According to RPBE//r2SCAN+rVV10, the reaction HfI4* → Hf vacancy + HfI4(g) at a top Hf atom (originally bonded to 6 F) on amorphous HfOF2 (1.39 nm² cell) (remark: not checked against measurements; a state may be metastable; one site of one small amorphous model) has a desorption energy of the etch product of -0.92 eV.
At the r2SCAN+rVV10 level, the reaction Ga(NMe3)* + 3 F* → Ga vacancy + GaF3(NMe3)(g) at a top Ga atom (originally bonded to 5 F) on (01-12) GaF3 at the fivefold site (lateral cell area of 2.01 nm²) (remark: not checked against measurements) shows a desorption energy of the etch product of 4.83 eV.
At the rev-vdW-DF2//r2SCAN+rVV10 level, the reaction Cu(acac)* → Cu vacancy + Cu(acac)(g) at a top Cu atom (originally bonded to 3 Br) on CuBr(110) slab (lateral cell area of 1.78 nm²) (remark: not checked against measurements; the whole slab distorted, so it may not be the real surface) shows a desorption energy of the etch product of 1.86 eV.
According to r2SCAN+rVV10, the reaction Ga(NH2)2* + F* → Ga vacancy + GaF(NH2)2(g) at a top Ga atom (originally bonded to 3 F and 2 O) on fluorinated β-Ga2O3(010), with 11.6 F per nm² (1.37 nm² cell) (remark: not checked against measurements; the surface is metastable, as it has a lower form) has a desorption energy of the etch product of 6.22 eV.